Computed values

We ran DFT-r2SCAN on Mn substituting for Co (Mn(Co)) in fluorite-type CoSi₂ in Fm3̄m, no. 225 (remark: not checked against measurements) and found that its isotropic principal value of the elastic dipole (positive if it expands the crystal) is 5.6 eV.
When an interstitial Co atom (Coᵢ) in diamond (C) (in the lowest-lying minimum on its diffusion path) is calculated with DFT-HSE06 (remark: a rival form or path lies close; the same calculation in r2SCAN missed its lab check), the isotropic principal value of the elastic dipole (positive if it expands the crystal) (charge +1, Fermi level at the valence band top) is 40.0 eV.
When Mo substituting for Al (Mo(Al)) in B2 AlNi in Pm3̄m, no. 221 is calculated with DFT-r2SCAN (remark: not checked against measurements), the isotropic principal value of the elastic dipole (positive if it expands the crystal) is 5.2 eV.
We ran DFT-r2SCAN on Sc substituting for Mg (Sc(Mg)) in MgO (most stable geometry for each charge state) (remark: not checked against measurements) and found that its isotropic principal value of the elastic dipole (positive if it expands the crystal) (charge +1, Fermi level at the valence band top) is 4.9 eV.